Computed values

With PBEsol, we obtain for trigonal In<sub>2</sub>AlP<sub>2</sub>Sb (P3m1) (remark: without LO-TO splitting) a highest zone-center phonon of 340 cm-1.
Calculations on CaCuO2 (P4/mmm) (+1.6% biaxial strain in the (110) plane, other dimensions held) with MS-PBEl yield a density of states within about 0.2 eV of the Fermi level of 0.176 states/eV per atom, a mean Fermi velocity of 6.821 10⁵ m/s, an energy relative to the unstrained cell of 4.491 meV/atom and a mean in-plane stress, positive in tension of 4.104 GPa.
With PBEsol, we obtain for rhombohedral LaPdAu<sub>2</sub> (R3m) a formation energy of -0.63 eV/atom.
Calculations on GaAlP2 (Pmc21) with BLYP (remark: doubtful: it includes the strain energy of another functional's geometry) yield a formation energy of -0.63 eV/atom.